Q: What does r2SCAN+U give for Ba2ThMoO6 (I4/m)?
A: The electron density-of-states effective mass is 2.3 m_0, the conduction-band effective DOS at 300 K is 8.7e+19 cm⁻³, the ΔE to next CB (same spin) is 0.94 eV, the hole effective mass mh* is 8.7 m_0, the density-of-states mass md* for holes is 17 m_0 and the effective density of states in the valence band at 300 K is 1.8e+21 cm⁻³.

Q: What does r2SCAN+rVV10 give for C9H27Si3Sn (R32)?
A: The dE_g/dP is 6.3 meV/GPa, the calculated V(dE_g/dV) is -0.03 eV, the calculated dE_g^dir/d ln V is -0.61 eV and the hydrostatic bulk modulus is 5.3 GPa.

Q: What does r2SCAN+rVV10 give for trigonal Ta2NbSe4S2 (P3m1)?
A: The average Bader volume per Ta atom is 13.8 Å3, the average Bader volume per Nb atom is 13.0 Å3, the average Bader volume per Se atom is 26.7 Å3 and the average Bader volume per S atom is 25.6 Å3.

Q: What does r2SCAN give for orthorhombic BeGeN2 (Pna21)?
A: The absolute value of the nuclear quadrupole coupling constant of germanium is 7.81 MHz and the frequency of the uppermost Ge NQR line is 1.28 MHz.

Q: What does r2SCAN give for cubic FrLa3F10 (Fm-3m)?
A: The ⟨q_Bader⟩(Fr) is 0.95 e, the ⟨q_Bader⟩(La) is 2.38 e and the ⟨q_Bader⟩(F) is -0.81 e.

Task: estimate the r2SCAN result for orthorhombic TlInMo2O8 (Pnma).
Answer: energy above the ground-state hull 0.0 meV per atom, atomisation energy per atom 5.17 eV per atom, crystallographic density Dx 5.35 g/cc and heat of formation with spin-orbit effects included -1.944 eV per atom

Task: estimate the r2SCAN result for tetragonal Au3InSb2 (I4/mmm).
Answer: energy width ΔE of the hyperbolic window 0.00 eV and average interband ε₂ between 800 and 2500 nm 48

Task: estimate the r2SCAN result for Zr2FePdBi2 (I-42d).
Answer: volume per atom 21.2 A^3/atom

Q: What does r2SCAN give for Sc3Hf (Pmm2)?
A: The shear modulus μ is 40.3 GPa, the E-modulus is 101 GPa, the Poisson coefficient is 0.25, the crystallographic density Dx is 5.44 g/cc, the hydrostatic bulk modulus is 67.0 GPa and the universal anisotropy index (5G_V/GR + KV/KR − 6) is 0.03.

Q: What does r2SCAN+rVV10 give for La5Ge2P2 (Cmce)?
A: The average Bader volume per La atom is 24.0 Å3, the average Bader volume per Ge atom is 30.1 Å3 and the average Bader volume per P atom is 31.7 Å3.

Task: estimate the r2SCAN result for M'-type lutetium tantalate.
Answer: energy separation between the two highest valence bands 0.00 eV

Q: What does r2SCAN give for tetragonal Ba2Ca2OSe2F2 (I4/mmm)?
A: The energy above the ground-state hull is 80 meV per atom, the atomisation energy per atom is 5.10 eV per atom and the crystallographic density Dx is 4.69 g/cc.

Task: estimate the r2SCAN result for tetragonal SrCaZn (P4/nmm).
Answer: average Bader volume per Sr atom 29.9 Å3, average Bader volume per Ca atom 20.2 Å3 and average Bader volume per Zn atom 51.0 Å3

Q: What does r2SCAN give for monoclinic BaAu2Ga3 (C2/m)?
A: The ħω_p (intraband, unscreened) is 4.14 eV, the lowest of the three principal unscreened plasma energies is 2.55 eV, the lowest plasmon frequency is 11.74 eV, the −ε′/ε″ (633 nm) is 0.56, the solar energy absorption of an opaque layer is 35 % and the T_vis of a 10 nm film is 29 %.

Q: What does r2SCAN give for monoclinic Zr3NiPd3As4 (Pm)?
A: The average Bader volume per Zr atom is 14.0 Å3, the average Bader volume per Ni atom is 13.2 Å3, the average Bader volume per Pd atom is 18.2 Å3 and the average Bader volume per As atom is 21.2 Å3.

Task: estimate the r2SCAN+rVV10 result for tetragonal Rb2TcI5Br (I4mm).
Answer: energy above the ground-state hull 6 meV per atom, atomisation energy per atom 2.88 eV per atom, crystallographic density Dx 4.73 g/cc and heat of formation with spin-orbit effects included -0.978 eV per atom

Task: estimate the r2SCAN result for tetragonal MnAg2Au9 (P4/mmm).
Answer: distance between nearest gold atoms 2.86 Å, shortest Mn–Au bond length 2.86 Å and shortest Ag–Au bond length 2.90 Å

Q: What does r2SCAN give for monoclinic La2BiO5 (C2)?
A: The formation energy per atom is -2.70 eV per atom.

Task: estimate the r2SCAN result for tetragonal HfSnMoO6 (P42nm).
Answer: crystallographic density Dx 7.47 g/cc

Task: estimate the r2SCAN result for ThMn2Ge2 (I4/mmm).
Answer: real permittivity ε′ at 633 nm 7.9 and imaginary part of the dielectric function at 633 nm 22

Q: What does r2SCAN give for tetragonal CuAu4Zn3 (I4/mmm)?
A: The unscreened plasma frequency is 9.04 eV, the RMS Fermi velocity is 13.7 ×10⁵ m/s, the resistivity–mean free path product (ρλ) is 8.40 ×10⁻¹⁶ Ω m², the ħω_p,min is 8.94 eV, the maximum plasma frequency is 9.09 eV and the electrical resistivity times electron mean free path (ρ·λ) for transport along the best axis is 8.31 ×10⁻¹⁶ Ω m².

Q: What does r2SCAN give for monoclinic YCu2O4 (C2/c)?
A: The calculated bandgap is 0.40 eV.

Q: What does r2SCAN give for La3Pt2Au3 (Cmcm)?
A: The real permittivity ε′ at 633 nm is 0.81 and the imaginary part of the dielectric function at 633 nm is 12.

Task: estimate the r2SCAN+rVV10 result for Y4SnSbTe2 (P2/m).
Answer: formation energy per atom -1.43 eV per atom